Calculated properties

Ca2PdPt2 (C2/c); DFT-r2SCAN; 3d-projected local density of states at the Fermi level per eV per calcium atom 0.19; 4d-projected local density of states at the Fermi level per eV per palladium atom 0.26; 5d-projected local density of states at the Fermi level per eV per platinum atom 0.24
triclinic C₆H₈N₆O₄ (P1̄); r²SCAN+rVV10; conduction-band effective mass 5.60 mₑ
LaCu3O4 (Pm-3n); r²SCAN+U; L* (CIELAB colour) 47; CIE 1976 a* coordinate -5; CIELAB b* (+ yellow, − blue) -7; colour coordinate C* (CIELAB) 9
rhombohedral Y₃PdO₆ (R3̄); DFT-r2SCAN; Pd–O nearest-neighbor distance 2.03 angstrom; Y–O nearest-neighbor distance 2.19 angstrom
trigonal Cd₂OS (P3m1); DFT-HSE06; computed smallest valence-to-conduction band separation at the same k-point 0.52 eV; bandgap calculated with spin–orbit coupling (SOC) 0.50 eV; computed min. direct gap (incl. SOC) 0.50 eV
ZrIrPdCu (Pmmm); DFT-r2SCAN; G 86.5 GPa; Young's modulus of elasticity 227 GPa; Poisson's coefficient ν 0.31; mass density 12.4 g/cm³; incompressibility K 199 GPa; A_U 0.48
hexagonal U₃TiGe₅ (P6₃/mcm); DFT-r2SCAN; computed band gap E_g 0.00 eV
KGdP2O7 (C2); DFT-r2SCAN; effective valence band density of states (300 K) 4.8e+20 cm⁻³; valence-band separation E_v1 − E_v2 within the VBM spin channel 0.06 eV; E_VBM − E_VBM(opposite spin) 0.08 eV